Simulation summary

- La2Ru in Pnma: DFT (r2SCAN) bulk modulus B0 47 GPa
- Ca7BaGe16O40 in Cm: r2SCANh total magnetic moment per atom 0.00 μB/atom
- SnPdTb in P-62m: DFT (r2SCAN) (remark: 4f moments left out) total magnetic moment per atom 0.00 μB/atom
- La12Bi3NbO28 in C2/m: r2SCANh E_form -3.10 eV per atom
- KBaRhH6 in F-43m: DFT (r2SCAN) cell volume per atom 14.3 Å³/atom
- CuAu-ordered In0.5Al0.5As in P-4m2: hybrid DFT (HSE06) computed min. direct gap 1.53 eV, computed fundamental gap including spin–orbit effects 1.42 eV
- Ga3Zr2C4 in P63/mmc: DFT (r2SCAN) total magnetic moment per atom 0.00 μB/atom
- Y3Cu4W8O32As in C2: HSEsol computed fundamental gap including spin–orbit effects 2.21 eV, density 7.45 g/cm³, E_hull (compound itself excluded from the hull) 61 meV/atom
- Ga4In2O9 in P-3c1: TASK computed TASK lowest direct band gap minus fundamental band gap 0.06 eV
- Al10Rh3Co in P63/mmc, (0001) slab, no spin: DFT (r2SCAN) surface energy γ 1.54 J/m2
- Zr5La3N8 in R-3m: DFT (r2SCAN) E_form -1.74 eV per atom
- Mn5V3Ti4 in Amm2: DFT (r2SCAN) E_form -0.14 eV per atom